Relaxed structures from a DFT study of interstitial O at the Si core of the basal 30° Shockley partial in SiC (P63mc)

They can include metastable forms and reference structures, such as a clean host or a free molecule. Learned potentials proposed many of the starting structures, and made any amorphous part.

The defect in the perfect supercell (C448OSi448, charge -1, net moment 1 μB), relaxed in r2SCAN:
897
Lattice="18.6574 -20.1532 -1.5388 18.6574 20.1532 1.5388 0 0 12.3107" pbc="T T T"
Si 17.768 -17.635 0
C 17.768 -15.735 0
Si 15.991 -15.113 0
Si 21.322 -15.117 0
C 15.992 -13.222 0
C 21.323 -13.226 0
Si 14.215 -12.594 0
Si 19.546 -12.595 0
Si 24.876 -12.597 0
C 14.216 -10.698 0
C 19.547 -10.699 0
C 24.877 -10.702 0
Si 10.661 -10.076 0
Si 15.993 -10.076 0
Si 21.323 -10.078 0
Si 26.654 -10.078 0
C 10.663 -8.188 0
C 15.993 -8.187 0
C 21.324 -8.188 0
C 26.654 -8.189 0
Si 7.108 -7.558 0
Si 12.439 -7.557 0
Si 17.77 -7.557 0
Si 23.101 -7.558 0
Si 28.433 -7.558 0
C 7.111 -5.664 0
C 12.44 -5.662 0
C 17.77 -5.663 0
C 23.1 -5.663 0
C 28.431 -5.663 0
Si 5.33 -5.039 0.001
Si 10.662 -5.039 0
Si 15.993 -5.039 0
Si 21.324 -5.04 0
Si 26.655 -5.04 0
Si 31.991 -5.037 0
C 5.331 -3.152 0
C 10.664 -3.151 0
C 15.993 -3.151 0
C 21.323 -3.152 0
C 26.652 -3.151 0
C 31.972 -3.146 -0.009
Si 3.538 -2.527 0.01
Si 8.885 -2.521 0.001
Si 14.216 -2.52 0
Si 19.546 -2.521 0
Si 24.877 -2.52 0
Si 30.202 -2.517 -0.005
C 3.553 -0.627 -0.001
C 8.886 -0.626 0
C 14.216 -0.626 0
C 19.546 -0.626 0
C 24.875 -0.626 0
C 30.203 -0.622 -0.001
Si 5.325 -0.006 0
Si 10.66 -0.002 0
Si 15.992 -0.002 0
Si 21.323 -0.003 0
Si 26.653 -0.001 0
C 18.729 16.918 1.405
C 18.655 -18.256 1.545
Si 20.431 -17.635 1.539
C 15.101 -15.731 1.539
C 20.434 -15.737 1.539
Si 18.656 -15.115 1.539
C 13.326 -13.223 1.539
C 18.657 -13.224 1.539
C 23.988 -13.227 1.539
Si 16.881 -12.594 1.539
Si 22.211 -12.597 1.539
C 11.55 -10.699 1.539
C 16.881 -10.698 1.539
C 22.212 -10.701 1.539
Si 13.327 -10.076 1.539
Si 18.658 -10.077 1.539
Si 23.989 -10.078 1.539
C 7.998 -8.19 1.539
C 13.328 -8.187 1.539
C 18.658 -8.188 1.539
C 23.989 -8.189 1.539
C 29.32 -8.19 1.539
Si 9.773 -7.557 1.539
Si 15.104 -7.557 1.539
Si 20.435 -7.558 1.539
Si 25.767 -7.558 1.539
C 9.775 -5.663 1.539
C 15.105 -5.662 1.539
C 20.435 -5.663 1.539
C 25.765 -5.664 1.539
C 31.098 -5.663 1.539
Si 7.996 -5.039 1.539
Si 13.328 -5.039 1.539
Si 18.658 -5.04 1.539
Si 23.989 -5.04 1.539
Si 29.323 -5.038 1.539
C 7.998 -3.151 1.539
C 13.328 -3.151 1.539
C 18.658 -3.151 1.539
C 23.987 -3.151 1.539
C 29.316 -3.149 1.539
Si 6.216 -2.523 1.539
Si 11.55 -2.52 1.539
Si 16.881 -2.52 1.539
Si 22.212 -2.521 1.539
Si 27.542 -2.52 1.539
Si 32.834 -2.501 1.539
C 0.887 -0.609 1.539
C 6.219 -0.627 1.539
C 11.551 -0.625 1.539
C 16.881 -0.626 1.539
C 22.21 -0.626 1.539
C 27.54 -0.624 1.539
C 32.866 -0.616 1.539
Si 2.659 -0.007 1.539
Si 7.993 -0.003 1.539
Si 13.326 -0.002 1.539
Si 18.657 -0.003 1.539
Si 23.988 -0.002 1.539
Si 29.319 0 1.539
Si 34.66 0.001 1.539
C 2.664 1.89 1.539
C 7.996 1.887 1.539
C 13.327 1.886 1.539
C 18.657 1.885 1.539
C 23.987 1.886 1.539
C 29.317 1.89 1.539
C 34.644 1.898 1.539
Si 4.439 2.516 1.539
Si 9.771 2.517 1.539
Si 15.103 2.517 1.539
Si 20.434 2.517 1.539
Si 25.765 2.518 1.539
Si 31.096 2.521 1.539
C 4.442 4.414 1.539
C 9.773 4.412 1.539
C 15.103 4.41 1.539
C 20.434 4.41 1.539
C 25.765 4.412 1.539
C 31.094 4.417 1.539
Si 7.995 5.035 1.539
Si 13.326 5.035 1.539
Si 18.657 5.034 1.539
Si 23.988 5.036 1.539
Si 29.319 5.038 1.539
C 7.996 6.925 1.539
C 13.326 6.923 1.539
C 18.658 6.921 1.539
C 23.989 6.923 1.539
C 29.318 6.928 1.539
Si 11.55 7.555 1.539
Si 16.881 7.554 1.539
Si 22.212 7.554 1.538
Si 27.542 7.557 1.539
C 11.55 9.449 1.539
C 16.882 9.445 1.538
C 22.213 9.445 1.538
C 27.542 9.452 1.539
Si 13.327 10.073 1.539
Si 18.66 10.072 1.538
Si 23.988 10.074 1.539
C 13.326 11.959 1.538
C 18.662 11.955 1.536
C 23.991 11.961 1.539
Si 15.106 12.586 1.534
Si 20.443 12.586 1.538
C 15.104 14.472 1.53
C 20.453 14.466 1.535
Si 18.677 15.092 1.506
Si 16.944 17.661 1.537
Si 17.764 -17.628 3.081
C 17.767 -15.731 3.079
Si 15.99 -15.111 3.079
Si 21.321 -15.117 3.078
C 15.991 -13.221 3.078
C 21.323 -13.226 3.078
Si 14.215 -12.593 3.078
Si 19.546 -12.595 3.078
Si 24.876 -12.597 3.078
C 14.215 -10.698 3.078
C 19.547 -10.699 3.078
C 24.877 -10.702 3.078
Si 10.661 -10.076 3.077
Si 15.993 -10.076 3.077
Si 21.324 -10.078 3.078
Si 26.654 -10.078 3.078
C 10.662 -8.188 3.077
C 15.993 -8.187 3.077
C 21.324 -8.188 3.078
C 26.654 -8.189 3.078
Si 7.108 -7.558 3.077
Si 12.439 -7.557 3.077
Si 17.77 -7.557 3.078
Si 23.101 -7.558 3.078
Si 28.433 -7.558 3.078
C 7.111 -5.664 3.078
C 12.44 -5.662 3.078
C 17.77 -5.662 3.078
C 23.1 -5.663 3.078
C 28.431 -5.663 3.078
Si 5.33 -5.039 3.076
Si 10.662 -5.039 3.077
Si 15.993 -5.039 3.078
Si 21.324 -5.04 3.078
Si 26.655 -5.04 3.078
Si 31.991 -5.037 3.078
C 5.331 -3.152 3.077
C 10.664 -3.151 3.077
C 15.993 -3.151 3.078
C 21.323 -3.151 3.077
C 26.652 -3.151 3.078
C 31.973 -3.146 3.087
Si 3.538 -2.527 3.067
Si 8.885 -2.521 3.077
Si 14.216 -2.52 3.078
Si 19.546 -2.521 3.078
Si 24.877 -2.52 3.078
Si 30.202 -2.517 3.083
C 3.553 -0.627 3.078
C 8.886 -0.626 3.077
C 14.216 -0.626 3.078
C 19.546 -0.626 3.078
C 24.875 -0.626 3.078
C 30.203 -0.622 3.079
Si 5.325 -0.006 3.077
Si 10.66 -0.002 3.077
Si 15.992 -0.002 3.078
Si 21.323 -0.003 3.078
Si 26.653 -0.001 3.078
Si 31.985 0.003 3.082
Si 37.301 0 3.091
C 5.33 1.886 3.078
C 10.661 1.886 3.078
C 15.992 1.886 3.078
C 21.322 1.885 3.078
C 26.652 1.888 3.078
C 31.981 1.894 3.079
Si 7.105 2.516 3.078
Si 12.437 2.517 3.078
Si 17.769 2.517 3.078
Si 23.099 2.517 3.078
Si 28.43 2.519 3.078
Si 33.76 2.526 3.08
C 7.107 4.412 3.078
C 12.438 4.411 3.078
C 17.769 4.41 3.078
C 23.099 4.411 3.078
C 28.429 4.415 3.078
Si 5.329 5.035 3.078
Si 10.661 5.035 3.078
Si 15.992 5.035 3.078
Si 21.323 5.035 3.078
Si 26.653 5.037 3.078
Si 31.983 5.041 3.078
C 10.661 6.924 3.078
C 15.992 6.921 3.078
C 21.323 6.921 3.077
C 26.653 6.925 3.078
Si 8.884 7.556 3.078
Si 14.216 7.555 3.078
Si 19.546 7.553 3.078
Si 24.877 7.556 3.078
Si 30.207 7.559 3.078
C 14.216 9.448 3.078
C 19.547 9.444 3.078
C 24.878 9.449 3.078
C 8.885 9.451 3.078
Si 10.663 10.075 3.078
Si 15.995 10.073 3.078
Si 21.325 10.069 3.078
Si 26.653 10.076 3.078
C 21.328 11.95 3.077
C 15.996 11.959 3.078
Si 12.442 12.595 3.078
Si 17.779 12.594 3.078
Si 23.1 12.595 3.078
C 17.79 14.487 3.077
C 23.102 14.487 3.078
Si 16.002 15.064 3.078
Si 21.317 15.122 3.077
C 15.859 16.9 3.079
C 21.297 17.004 3.078
Si 19.412 17.605 3.077
O 17.612 18.036 3.078
C 35.498 -0.564 3.154
C 18.655 -18.262 4.618
Si 20.432 -17.636 4.616
C 15.097 -15.723 4.621
C 20.433 -15.738 4.617
Si 18.656 -15.114 4.617
C 13.324 -13.22 4.617
C 18.658 -13.223 4.617
C 23.988 -13.227 4.616
Si 16.881 -12.592 4.616
Si 22.211 -12.597 4.616
C 11.55 -10.698 4.616
C 16.881 -10.697 4.616
C 22.212 -10.701 4.616
Si 13.327 -10.075 4.616
Si 18.658 -10.076 4.616
Si 23.989 -10.078 4.616
C 7.998 -8.19 4.616
C 13.328 -8.187 4.616
C 18.659 -8.187 4.616
C 23.989 -8.189 4.616
C 29.319 -8.19 4.617
Si 9.773 -7.557 4.616
Si 15.104 -7.557 4.616
Si 20.435 -7.558 4.616
Si 25.766 -7.558 4.616
C 9.776 -5.663 4.616
C 15.105 -5.662 4.616
C 20.435 -5.663 4.616
C 25.765 -5.664 4.616
C 31.096 -5.663 4.616
Si 7.997 -5.039 4.616
Si 13.328 -5.039 4.616
Si 18.658 -5.04 4.616
Si 23.989 -5.04 4.616
Si 29.321 -5.039 4.617
C 8 -3.151 4.616
C 13.329 -3.151 4.616
C 18.658 -3.151 4.616
C 23.987 -3.151 4.616
C 29.313 -3.15 4.619
Si 6.219 -2.522 4.614
Si 11.551 -2.52 4.616
Si 16.881 -2.52 4.616
Si 22.211 -2.521 4.616
Si 27.54 -2.52 4.618
Si 32.884 -2.515 4.62
C 0.894 -0.633 4.626
C 6.221 -0.626 4.616
C 11.551 -0.625 4.616
C 16.881 -0.626 4.616
C 22.21 -0.626 4.616
C 27.538 -0.624 4.617
C 32.861 -0.615 4.627
Si 2.663 -0.007 4.617
Si 7.995 -0.003 4.616
Si 13.326 -0.002 4.616
Si 18.657 -0.002 4.616
Si 23.987 -0.002 4.616
Si 29.317 0 4.617
C 2.665 1.888 4.617
C 7.996 1.887 4.616
C 13.327 1.886 4.616
C 18.657 1.885 4.616
C 23.987 1.886 4.616
C 29.316 1.89 4.617
C 34.636 1.921 4.634
Si 4.439 2.516 4.616
Si 9.772 2.517 4.616
Si 15.103 2.517 4.616
Si 20.434 2.517 4.616
Si 25.764 2.518 4.616
Si 31.094 2.522 4.618
C 4.442 4.413 4.617
C 9.773 4.412 4.617
C 15.103 4.41 4.616
C 20.434 4.41 4.616
C 25.764 4.412 4.616
C 31.093 4.419 4.617
Si 7.995 5.036 4.616
Si 13.326 5.035 4.616
Si 18.657 5.034 4.616
Si 23.988 5.036 4.616
Si 29.318 5.039 4.617
C 7.996 6.925 4.616
C 13.326 6.923 4.616
C 18.658 6.921 4.617
C 23.989 6.923 4.616
C 29.318 6.928 4.617
Si 11.55 7.555 4.616
Si 16.881 7.554 4.617
Si 22.212 7.554 4.617
Si 27.541 7.558 4.616
C 11.55 9.449 4.616
C 16.882 9.445 4.617
C 22.213 9.445 4.617
C 27.542 9.452 4.616
Si 13.327 10.073 4.617
Si 18.66 10.072 4.617
Si 23.988 10.074 4.616
C 13.326 11.959 4.617
C 18.662 11.955 4.619
C 23.991 11.961 4.616
Si 15.106 12.586 4.622
Si 20.443 12.586 4.617
C 15.104 14.472 4.625
C 20.452 14.466 4.62
Si 18.677 15.092 4.649
Si 16.942 17.66 4.619
Si 34.631 0.035 4.651
C 18.729 16.918 4.749
Si 17.765 -17.633 6.155
C 17.766 -15.734 6.155
Si 15.99 -15.106 6.155
Si 21.321 -15.117 6.155
C 15.992 -13.218 6.155
C 21.323 -13.226 6.155
Si 14.215 -12.591 6.155
Si 19.546 -12.595 6.155
Si 24.876 -12.597 6.155
C 14.215 -10.697 6.155
C 19.547 -10.699 6.155
C 24.877 -10.702 6.155
Si 10.661 -10.076 6.155
Si 15.993 -10.075 6.155
Si 21.324 -10.078 6.155
Si 26.654 -10.078 6.155
C 10.663 -8.188 6.155
C 15.993 -8.187 6.155
C 21.324 -8.188 6.155
C 26.654 -8.19 6.155
Si 7.109 -7.558 6.156
Si 12.439 -7.557 6.155
Si 17.77 -7.557 6.155
Si 23.101 -7.558 6.155
Si 28.432 -7.558 6.155
C 7.114 -5.665 6.156
C 12.441 -5.662 6.155
C 17.77 -5.662 6.155
C 23.1 -5.663 6.155
C 28.43 -5.664 6.155
Si 5.336 -5.04 6.156
Si 10.663 -5.039 6.155
Si 15.993 -5.039 6.155
Si 21.324 -5.04 6.155
Si 26.655 -5.04 6.155
Si 31.987 -5.037 6.156
C 5.348 -3.152 6.16
C 10.666 -3.151 6.154
C 15.993 -3.151 6.155
C 21.323 -3.151 6.155
C 26.651 -3.151 6.156
C 31.981 -3.149 6.156
Si 3.572 -2.522 6.16
Si 8.888 -2.52 6.154
Si 14.216 -2.52 6.155
Si 19.546 -2.521 6.155
Si 24.876 -2.52 6.155
Si 30.208 -2.519 6.157
C 3.561 -0.625 6.157
C 8.887 -0.625 6.155
C 14.216 -0.626 6.155
C 19.546 -0.626 6.155
C 24.874 -0.626 6.155
C 30.199 -0.623 6.158
C 35.534 -0.617 6.166
Si 0 -0.004 6.156
Si 5.332 -0.003 6.155
Si 10.661 -0.002 6.155
Si 15.992 -0.002 6.155
Si 21.323 -0.003 6.155
Si 26.651 -0.001 6.155
Si 31.977 0.002 6.159
C 5.332 1.888 6.155
C 10.662 1.887 6.155
C 15.992 1.885 6.155
C 21.322 1.885 6.155
C 26.651 1.888 6.155
C 31.977 1.895 6.159
Si 7.106 2.517 6.155
Si 12.438 2.517 6.155
Si 17.769 2.516 6.155
Si 23.099 2.517 6.155
Si 28.428 2.52 6.155
Si 33.753 2.537 6.163
C 7.108 4.413 6.155
C 12.438 4.412 6.155
C 17.769 4.41 6.155
C 23.099 4.411 6.155
C 28.428 4.415 6.155
Si 5.33 5.036 6.155
Si 10.661 5.036 6.155
Si 15.992 5.035 6.155
Si 21.323 5.035 6.155
Si 26.653 5.037 6.155
Si 31.98 5.045 6.157
C 10.661 6.924 6.155
C 15.992 6.922 6.155
C 21.323 6.921 6.156
C 26.653 6.926 6.155
Si 8.884 7.556 6.155
Si 14.215 7.554 6.156
Si 19.547 7.553 6.155
Si 24.876 7.556 6.155
Si 30.206 7.56 6.155
C 14.215 9.446 6.156
C 19.548 9.445 6.156
C 24.878 9.45 6.155
C 8.885 9.451 6.155
Si 10.662 10.075 6.155
Si 15.993 10.069 6.157
Si 21.325 10.071 6.157
Si 26.653 10.076 6.155
C 15.992 11.95 6.159
C 21.328 11.955 6.158
Si 12.441 12.596 6.156
Si 17.769 12.584 6.161
Si 23.102 12.593 6.156
C 17.765 14.464 6.17
C 23.108 14.485 6.158
Si 15.998 15.118 6.158
Si 21.33 15.112 6.156
C 15.994 17.002 6.161
C 21.357 16.998 6.174
Si 19.578 17.611 6.196
C 18.655 -18.262 7.693
Si 20.432 -17.636 7.694
C 15.097 -15.723 7.69
C 20.433 -15.738 7.694
Si 18.656 -15.114 7.693
C 13.324 -13.22 7.694
C 18.658 -13.223 7.694
C 23.988 -13.227 7.694
Si 16.881 -12.592 7.695
Si 22.211 -12.597 7.694
C 11.55 -10.698 7.694
C 16.881 -10.697 7.694
C 22.212 -10.701 7.694
Si 13.327 -10.075 7.694
Si 18.658 -10.076 7.694
Si 23.989 -10.078 7.694
C 7.999 -8.19 7.694
C 13.328 -8.187 7.694
C 18.659 -8.187 7.694
C 23.989 -8.189 7.694
C 29.319 -8.19 7.694
Si 9.774 -7.558 7.694
Si 15.104 -7.557 7.694
Si 20.435 -7.558 7.694
Si 25.766 -7.558 7.694
C 9.778 -5.664 7.694
C 15.105 -5.662 7.694
C 20.435 -5.663 7.694
C 25.765 -5.664 7.694
C 31.094 -5.664 7.694
Si 8 -5.04 7.694
Si 13.328 -5.039 7.694
Si 18.658 -5.04 7.694
Si 23.989 -5.04 7.694
Si 29.32 -5.039 7.694
C 8.007 -3.152 7.694
C 13.329 -3.151 7.694
C 18.658 -3.151 7.694
C 23.987 -3.151 7.694
C 29.315 -3.15 7.694
Si 6.232 -2.521 7.694
Si 11.551 -2.52 7.694
Si 16.881 -2.52 7.694
Si 22.211 -2.521 7.694
Si 27.541 -2.52 7.694
Si 32.874 -2.519 7.694
C 0.892 -0.623 7.694
C 6.225 -0.625 7.694
C 11.551 -0.625 7.694
C 16.881 -0.626 7.694
C 22.21 -0.626 7.694
C 27.536 -0.625 7.694
C 32.867 -0.621 7.694
Si 2.667 -0.004 7.694
Si 7.997 -0.002 7.694
Si 13.326 -0.002 7.694
Si 18.657 -0.003 7.694
Si 23.987 -0.002 7.694
Si 29.313 0 7.694
Si 34.648 0.002 7.694
C 2.665 1.888 7.694
C 7.997 1.888 7.694
C 13.327 1.886 7.694
C 18.657 1.885 7.694
C 23.987 1.886 7.694
C 29.312 1.89 7.694
C 34.643 1.898 7.694
Si 4.441 2.517 7.694
Si 9.772 2.518 7.694
Si 15.103 2.517 7.694
Si 20.434 2.516 7.694
Si 25.764 2.518 7.694
Si 31.09 2.524 7.694
C 4.442 4.414 7.694
C 9.773 4.413 7.694
C 15.103 4.41 7.694
C 20.434 4.41 7.694
C 25.764 4.413 7.694
C 31.09 4.42 7.694
Si 7.995 5.036 7.694
Si 13.326 5.035 7.694
Si 18.657 5.034 7.694
Si 23.988 5.036 7.694
Si 29.316 5.04 7.694
C 7.996 6.925 7.694
C 13.326 6.923 7.694
C 18.658 6.92 7.694
C 23.989 6.923 7.694
C 29.317 6.929 7.694
Si 11.55 7.556 7.694
Si 16.881 7.553 7.695
Si 22.212 7.554 7.694
Si 27.541 7.558 7.694
C 11.55 9.45 7.694
C 16.882 9.444 7.695
C 22.214 9.446 7.695
C 27.542 9.452 7.694
Si 13.328 10.074 7.694
Si 18.66 10.07 7.695
Si 23.989 10.074 7.694
C 13.327 11.961 7.694
C 18.661 11.953 7.697
C 23.992 11.961 7.695
Si 15.106 12.594 7.695
Si 20.436 12.593 7.694
C 15.102 14.486 7.695
C 20.437 14.486 7.695
Si 18.656 15.113 7.697
C 18.661 17.001 7.716
Si 16.882 17.635 7.693
Si 17.764 -17.628 9.229
C 17.767 -15.731 9.231
Si 15.99 -15.111 9.232
Si 21.321 -15.117 9.233
C 15.991 -13.221 9.233
C 21.323 -13.226 9.233
Si 14.215 -12.593 9.233
Si 19.546 -12.595 9.233
Si 24.876 -12.597 9.233
C 14.215 -10.698 9.233
C 19.547 -10.699 9.233
C 24.877 -10.702 9.233
Si 10.661 -10.076 9.233
Si 15.993 -10.076 9.233
Si 21.324 -10.078 9.233
Si 26.654 -10.078 9.233
C 10.663 -8.188 9.233
C 15.993 -8.187 9.233
C 21.324 -8.188 9.233
C 26.654 -8.19 9.233
Si 7.109 -7.558 9.233
Si 12.439 -7.557 9.233
Si 17.77 -7.557 9.233
Si 23.101 -7.558 9.233
Si 28.432 -7.558 9.233
C 7.114 -5.665 9.232
C 12.441 -5.663 9.233
C 17.77 -5.662 9.233
C 23.1 -5.663 9.233
C 28.43 -5.664 9.233
Si 5.336 -5.04 9.232
Si 10.663 -5.039 9.233
Si 15.993 -5.039 9.233
Si 21.324 -5.04 9.233
Si 26.655 -5.04 9.233
Si 31.987 -5.037 9.233
C 5.348 -3.152 9.228
C 10.666 -3.151 9.234
C 15.993 -3.151 9.233
C 21.323 -3.151 9.233
C 26.65 -3.151 9.232
C 31.981 -3.149 9.233
Si 3.572 -2.522 9.228
Si 8.888 -2.52 9.234
Si 14.216 -2.52 9.233
Si 19.546 -2.521 9.233
Si 24.876 -2.52 9.233
Si 30.208 -2.519 9.232
C 3.561 -0.625 9.231
C 8.887 -0.625 9.234
C 14.216 -0.626 9.233
C 19.546 -0.626 9.233
C 24.874 -0.626 9.233
C 30.199 -0.623 9.231
C 35.535 -0.618 9.222
Si 0 -0.004 9.233
Si 5.332 -0.003 9.232
Si 10.661 -0.002 9.233
Si 15.992 -0.002 9.233
Si 21.323 -0.003 9.233
Si 26.651 -0.001 9.233
Si 31.977 0.002 9.229
C 5.332 1.888 9.233
C 10.662 1.887 9.233
C 15.992 1.885 9.233
C 21.322 1.885 9.233
C 26.651 1.888 9.233
C 31.977 1.895 9.23
Si 7.106 2.517 9.233
Si 12.438 2.517 9.233
Si 17.769 2.516 9.233
Si 23.099 2.517 9.233
Si 28.428 2.52 9.233
Si 33.753 2.537 9.226
C 7.108 4.413 9.233
C 12.438 4.411 9.233
C 17.769 4.41 9.233
C 23.1 4.411 9.233
C 28.428 4.415 9.233
Si 5.33 5.036 9.233
Si 10.661 5.036 9.233
Si 15.992 5.034 9.233
Si 21.323 5.034 9.233
Si 26.653 5.037 9.233
Si 31.98 5.045 9.232
C 10.661 6.924 9.233
C 15.992 6.921 9.233
C 21.324 6.921 9.233
C 26.653 6.926 9.233
Si 8.884 7.556 9.233
Si 14.215 7.555 9.233
Si 19.547 7.553 9.233
Si 24.877 7.556 9.233
Si 30.206 7.56 9.233
C 14.216 9.448 9.233
C 19.549 9.443 9.233
C 24.878 9.449 9.233
C 8.885 9.451 9.233
Si 10.662 10.075 9.233
Si 15.994 10.073 9.233
Si 21.325 10.073 9.233
Si 26.654 10.075 9.233
C 15.993 11.958 9.233
C 21.326 11.96 9.233
Si 12.44 12.596 9.233
Si 17.771 12.592 9.233
Si 23.101 12.594 9.233
C 17.769 14.482 9.233
C 23.105 14.488 9.233
Si 15.993 15.115 9.233
Si 21.325 15.115 9.233
C 15.991 17.003 9.233
C 21.333 17.003 9.233
Si 19.548 17.632 9.233
Si 34.632 0.035 10.738
C 18.661 17.001 10.749
C 18.655 -18.256 10.766
Si 20.431 -17.635 10.771
C 15.101 -15.731 10.771
C 20.434 -15.737 10.771
Si 18.656 -15.115 10.772
C 13.326 -13.223 10.772
C 18.657 -13.224 10.772
C 23.988 -13.227 10.772
Si 16.881 -12.594 10.772
Si 22.211 -12.597 10.772
C 11.55 -10.699 10.772
C 16.881 -10.698 10.772
C 22.212 -10.701 10.772
Si 13.327 -10.076 10.772
Si 18.658 -10.077 10.772
Si 23.989 -10.078 10.772
C 7.998 -8.19 10.772
C 13.328 -8.187 10.772
C 18.658 -8.188 10.772
C 23.989 -8.189 10.772
C 29.319 -8.19 10.772
Si 9.773 -7.557 10.772
Si 15.104 -7.557 10.772
Si 20.435 -7.558 10.772
Si 25.766 -7.558 10.772
C 9.776 -5.663 10.772
C 15.105 -5.662 10.772
C 20.435 -5.663 10.772
C 25.765 -5.664 10.772
C 31.096 -5.663 10.772
Si 7.997 -5.04 10.772
Si 13.328 -5.039 10.772
Si 18.658 -5.04 10.772
Si 23.989 -5.04 10.772
Si 29.321 -5.039 10.772
C 8 -3.151 10.772
C 13.329 -3.151 10.772
C 18.658 -3.151 10.772
C 23.987 -3.151 10.772
C 29.313 -3.15 10.769
Si 6.219 -2.522 10.774
Si 11.551 -2.52 10.773
Si 16.881 -2.52 10.772
Si 22.211 -2.521 10.772
Si 27.54 -2.52 10.771
Si 32.884 -2.515 10.769
C 0.894 -0.633 10.762
C 6.221 -0.626 10.772
C 11.551 -0.625 10.772
C 16.881 -0.626 10.772
C 22.21 -0.626 10.772
C 27.538 -0.624 10.772
C 32.861 -0.615 10.762
Si 2.663 -0.007 10.771
Si 7.995 -0.003 10.772
Si 13.326 -0.002 10.772
Si 18.657 -0.003 10.772
Si 23.987 -0.002 10.772
Si 29.317 0 10.771
C 2.665 1.888 10.771
C 7.996 1.887 10.772
C 13.327 1.886 10.772
C 18.657 1.885 10.772
C 23.987 1.886 10.772
C 29.316 1.89 10.772
C 34.636 1.921 10.754
Si 4.44 2.516 10.772
Si 9.772 2.517 10.772
Si 15.103 2.517 10.772
Si 20.434 2.516 10.772
Si 25.764 2.518 10.772
Si 31.094 2.522 10.771
C 4.442 4.413 10.771
C 9.773 4.412 10.772
C 15.103 4.41 10.772
C 20.434 4.41 10.772
C 25.764 4.413 10.772
C 31.093 4.419 10.771
Si 7.995 5.036 10.772
Si 13.326 5.035 10.772
Si 18.657 5.034 10.772
Si 23.988 5.036 10.772
Si 29.318 5.039 10.772
C 7.996 6.925 10.772
C 13.326 6.923 10.772
C 18.658 6.92 10.772
C 23.989 6.923 10.772
C 29.318 6.928 10.772
Si 11.55 7.556 10.772
Si 16.881 7.553 10.771
Si 22.212 7.554 10.771
Si 27.541 7.557 10.772
C 11.55 9.45 10.772
C 16.882 9.444 10.771
C 22.214 9.446 10.771
C 27.543 9.452 10.772
Si 13.328 10.074 10.772
Si 18.66 10.07 10.771
Si 23.989 10.074 10.771
C 13.327 11.961 10.772
C 18.661 11.953 10.769
C 23.992 11.961 10.771
Si 15.106 12.594 10.771
Si 20.436 12.593 10.772
C 15.103 14.486 10.771
C 20.438 14.486 10.771
Si 18.657 15.113 10.769
Si 16.882 17.635 10.774
C 35.499 -0.564 12.235
Si 31.985 0.003 12.306
Si 37.301 0 12.298
C 5.33 1.886 12.311
C 10.661 1.886 12.311
C 15.992 1.885 12.311
C 21.322 1.885 12.311
C 26.652 1.888 12.311
C 31.981 1.894 12.309
Si 7.105 2.516 12.311
Si 12.437 2.517 12.311
Si 17.769 2.516 12.311
Si 23.099 2.517 12.311
Si 28.43 2.519 12.311
Si 33.76 2.526 12.308
C 7.107 4.412 12.311
C 12.438 4.411 12.311
C 17.769 4.41 12.311
C 23.099 4.411 12.311
C 28.429 4.415 12.311
Si 5.329 5.035 12.311
Si 10.661 5.036 12.311
Si 15.992 5.035 12.311
Si 21.323 5.035 12.31
Si 26.653 5.037 12.311
Si 31.983 5.041 12.311
C 10.661 6.924 12.311
C 15.992 6.922 12.311
C 21.323 6.921 12.31
C 26.653 6.925 12.311
Si 8.884 7.556 12.311
Si 14.215 7.554 12.31
Si 19.547 7.553 12.31
Si 24.877 7.556 12.311
Si 30.207 7.559 12.311
C 14.215 9.446 12.31
C 19.548 9.445 12.31
C 24.878 9.45 12.31
C 8.885 9.451 12.311
Si 10.662 10.075 12.311
Si 15.993 10.069 12.309
Si 21.325 10.071 12.309
Si 26.654 10.076 12.311
C 15.992 11.95 12.307
C 21.328 11.955 12.307
Si 12.441 12.596 12.31
Si 17.769 12.584 12.305
Si 23.102 12.593 12.31
C 17.765 14.464 12.296
C 23.109 14.485 12.308
Si 15.998 15.118 12.308
Si 21.33 15.111 12.31
C 15.994 17.002 12.306
C 21.357 16.998 12.292
Si 19.579 17.61 12.27
